compound  system  method  remark  d_min(N_ads-Ti_surf) [Å]
Sn(NMe2)4 adsorbed on TiN(111), with a full layer of O in the places of the next N  not dissociated, surface concentration 1.08E14 cm-2  vdW-DF2  an idealized termination; a bond of the surface opens  2.34